First-principles data

Calculations on monoclinic GaAlO3(001) (film 11.2 angstroms in thickness) with DFT (PBE) yield a mean distance to the nearest neighbour of 1.837 Å, a distance between the film's outermost nuclei of 9.931 Å and a shortest distance between two atoms of 1.780 Å. Calculations on B1 barium selenide(110) (film 13.9 angstroms in thickness) with r2SCAN meta-GGA yield a mean distance to the nearest neighbour of 3.214 Å, a distance between the film's outermost nuclei of 11.56 Å and a shortest distance between two atoms of 3.172 Å. Calculations on eta-TiNi3(0001) (film 18.5 angstroms in thickness) with DFT (PBEsol) yield a mean distance to the nearest neighbour of 2.457 Å, a distance between the film's outermost nuclei of 16.35 Å and a shortest distance between two atoms of 2.407 Å. With DFT (PBEsol), we obtain for Ni2GeSi(001) [P21/m] (film 5.7 angstroms in thickness) a mean distance to the nearest neighbour of 2.279 Å, a distance between the film's outermost nuclei of 4.415 Å and a shortest distance between two atoms of 2.248 Å. Calculations on L12 TaCo3(111) (film 8.3 angstroms in thickness) with DFT (PBEsol) yield a mean distance to the nearest neighbour of 2.482 Å, a distance between the film's outermost nuclei of 6.119 Å and a shortest distance between two atoms of 2.476 Å. Calculations on ZrTaC2(110) [P4/mmm] (film 9.2 angstroms in thickness) with DFT (PBE) yield a mean distance to the nearest neighbour of 2.214 Å, a distance between the film's outermost nuclei of 6.950 Å and a shortest distance between two atoms of 2.075 Å. With DFT (PBEsol), we obtain for monoclinic silver telluride(010) (film 6.6 angstroms in thickness) a mean distance to the nearest neighbour of 2.713 Å, a distance between the film's outermost nuclei of 5.851 Å and a shortest distance between two atoms of 2.685 Å. With DFT (PBE), we obtain for Hf2NbN3(10-10) [P-3m1] (film 5.5 angstroms in thickness) a mean distance to the nearest neighbour of 2.068 Å, a distance between the film's outermost nuclei of 4.279 Å and a shortest distance between two atoms of 1.960 Å. With DFT (PBEsol), we obtain for titanium monoselenide(010) [Pnma] (film 5.1 angstroms in thickness) a mean distance to the nearest neighbour of 2.470 Å, a distance between the film's outermost nuclei of 3.903 Å and a shortest distance between two atoms of 2.432 Å. With DFT (PBE), we obtain for trigonal yttrium oxysulfide(11-20) (film 7.6 angstroms in thickness) a mean distance to the nearest neighbour of 2.296 Å, a distance between the film's outermost nuclei of 5.951 Å and a shortest distance between two atoms of 2.146 Å. Calculations on face-centered cubic platinum(001) (film 4.0 angstroms in thickness) with DFT (PBE) yield a mean distance to the nearest neighbour of 2.740 Å, a distance between the film's outermost nuclei of 1.889 Å and a shortest distance between two atoms of 2.740 Å. Calculations on the (10-11) surface of Co2Ni2Cu [R-3m] (8.5 Å film) with DFT (PBEsol) yield a mean distance to the nearest neighbour of 2.381 Å, a distance between the film's outermost nuclei of 7.695 Å and a shortest distance between two atoms of 2.325 Å. Calculations on cupric oxide(101) [P42/mmc] (film 10.1 angstroms in thickness) with DFT (PBEsol) yield a mean distance to the nearest neighbour of 1.874 Å, a distance between the film's outermost nuclei of 8.585 Å and a shortest distance between two atoms of 1.822 Å. Calculations on CuAl2-type Ta2Ni(101) (film 9.6 angstroms in thickness) with DFT (PBE) yield a mean distance to the nearest neighbour of 2.543 Å, a distance between the film's outermost nuclei of 7.960 Å and a shortest distance between two atoms of 2.434 Å. With DFT (PBEsol), we obtain for diplatinum silicide(101) [I4/mmm] (film 9.8 angstroms in thickness) a mean distance to the nearest neighbour of 2.394 Å, a distance between the film's outermost nuclei of 7.683 Å and a shortest distance between two atoms of 2.357 Å. Calculations on the (001) surface of Nb2MnSi6 [C222] (6.5 Å film) with DFT (PBE) yield a mean distance to the nearest neighbour of 2.490 Å, a distance between the film's outermost nuclei of 4.260 Å and a shortest distance between two atoms of 2.458 Å. With DFT (PBE), we obtain for a nanosheet of Al4Ga2Se3S3 a mean distance to the nearest neighbour of 2.391 Å, a height between the outermost atoms of 4.775 Å, a lattice constant a of 6.404 Å, a mean distance from Al to its 4 nearest neighbours of 2.427 Å and a mean distance from Ga to its 4 nearest neighbours of 2.481 Å. With DFT (PBE), we obtain for the (110) surface of orthorhombic tridymite (silica) [C2221] (film 4.4 angstroms in thickness) a mean distance to the nearest neighbour of 1.639 Å, a distance between the film's outermost nuclei of 2.288 Å and a shortest distance between two atoms of 1.617 Å. Calculations on a nanosheet of CrMn2O6 [Cmce] (2-layer) with PBE+D3(BJ) yield a mean distance to the nearest neighbour of 1.913 Å, a height between the outermost atoms of 6.563 Å and a mean spacing of the layers of 4.651 Å. Calculations on GaAl2NAs2(100) [Imm2] (film 7.6 angstroms in thickness) with DFT (PBE) yield a mean distance to the nearest neighbour of 2.075 Å, a distance between the film's outermost nuclei of 6.496 Å and a shortest distance between two atoms of 1.806 Å. Calculations on NaCl-type strontium telluride(110) (film 9.4 angstroms in thickness) with DFT (PBEsol) yield a mean distance to the nearest neighbour of 3.203 Å, a distance between the film's outermost nuclei of 7.165 Å and a shortest distance between two atoms of 3.175 Å. Calculations on MgCd3S2Se2(010) [Cm] (film 4.2 angstroms in thickness) with DFT (PBEsol) yield a mean distance to the nearest neighbour of 2.450 Å, a distance between the film's outermost nuclei of 2.757 Å and a shortest distance between two atoms of 2.372 Å. With DFT (PBE), we obtain for GaAlPSb(11-20) [R3m] (film 6.2 angstroms in thickness) a mean distance to the nearest neighbour of 2.449 Å, a distance between the film's outermost nuclei of 4.970 Å and a shortest distance between two atoms of 2.338 Å. With DFT (PBEsol), we obtain for Hg3S2Se(100) [I-4m2] (film 4.2 angstroms in thickness) a mean distance to the nearest neighbour of 2.483 Å, a distance between the film's outermost nuclei of 3.493 Å and a shortest distance between two atoms of 2.451 Å.